{"compound": "Sc2TiZn3", "space_group": "#123", "system": "(101) face, 12.3 Å film", "method": "LDA", "work function [eV]": 3.85}
{"compound": "Co3Si", "space_group": "#63", "system": "(001) face, 5.5 Å film", "method": "PBEsol", "work function [eV]": 4.95}
{"compound": "Ca3AgIn2", "space_group": "#123", "system": "(110) face, 10.5 Å film", "method": "HSE06", "work function [eV]": 3.03}
{"compound": "KAu3Sn3", "space_group": "#59", "system": "(001) face, 9.3 Å film", "method": "r2SCAN+SOC", "work function [eV]": 4.36}
{"compound": "Ba2GaSe", "space_group": "#63", "system": "(100) face, 9.4 Å film", "method": "vdW-DF-C09", "work function [eV]": 1.26}
{"compound": "Fe4Co4Ni5", "space_group": "#87", "system": "(100) face, 13.4 Å film", "method": "PBEsol", "work function [eV]": 4.49}
{"compound": "NbSn2", "space_group": "#139", "system": "(100) face, 5.4 Å film", "method": "HSEsol", "work function [eV]": 4.52}
{"compound": "Ta3Mo2Rh", "space_group": "#65", "system": "(010) face, 20.1 Å film", "method": "r2SCAN+SOC", "work function [eV]": 4.81}
{"compound": "CaMnSb2", "space_group": "#129", "system": "(100) face, 6.4 Å film", "method": "mBEEF", "remark": "not the ground state", "work function [eV]": 3.83}
{"compound": "ScIrCoGa", "space_group": "F-43m", "system": "(110) surface, 6.4 Å film", "method": "BEEF-vdW", "work function [eV]": 4.23}
{"compound": "Zr4NbN4", "space_group": "#87", "system": "(100) face, 10.6 Å film", "method": "HSE06", "work function [eV]": 2.37}
{"compound": "AlB2P2As", "space_group": "#119", "system": "(100) face, 5.2 Å film", "method": "MVS", "remark": "doubtful: the cell's symmetry or starting geometry may have kept it from a lower structure", "work function [eV]": 5.41}